Computed values

r2SCAN run on rock-salt titanium(IV) carbide (space group Fm-3m, no. 225), +2.4% (001) biaxial strain finished: resistivity from phonons at 300 K (in the basal plane) = 15.39 μΩ cm, resistivity from phonons at 300 K (along c) = 13.18 μΩ cm, electron-phonon coupling constant λ = 0.230, electrons' mean free path at 300 K = 18.91 nm; vs measured: unstrained TiC (Fm-3m): resistivity = 58.8 μΩ cm (298 K), resistivity = 52 μΩ cm